Calculated properties

Mg2CdZn2S5 in I-4m2 by r2SCANh -> net magnetic moment 0.00 μB per atom
PaCs3S4 in Pnma by r2SCAN+rVV10 -> net magnetic moment 0.00 μB per atom
CuPt3Ti3Sb2 in P3m1 by r2SCAN (remark: the magnetic order is undecided) -> net magnetic moment 0.10 μB per atom
Ga5Ni4 in C2/m by PBE -> net magnetic moment 0.00 μB per atom
CuBa2O2Br in R-3m by PBE -> net magnetic moment 0.00 μB per atom
PH2F3 in R3 by r2SCAN+D4 -> net magnetic moment 0.00 μB per atom
C40 CrSi2 by PBE -> net magnetic moment 0.00 μB per atom
HgSe in P4_3 by r2SCAN -> net magnetic moment 0.00 μB per atom
VPbTe3 in Cmcm by PBE -> net magnetic moment 0.00 μB per atom
GeC4F3 in P2 by r2SCAN+rVV10 -> net magnetic moment 0.00 μB per atom
TcCr2ZnO6 in R3 by r2SCAN+U -> net magnetic moment 0.30 μB per atom
Hg2O in P6_122 by r2SCAN+rVV10 -> net magnetic moment 0.00 μB per atom
InNbRu2 in Fm-3m by r2SCAN -> net magnetic moment 0.00 μB per atom
Mn2NiLiF7 in P-1 by HSE06 -> net magnetic moment 0.73 μB per atom
spinel Ge3N4 by r2SCAN -> net magnetic moment 0.00 μB per atom
Ca2Ni5Ga in P-3m1 by r2SCAN+rVV10 (remark: the magnetic order is undecided) -> net magnetic moment 0.14 μB per atom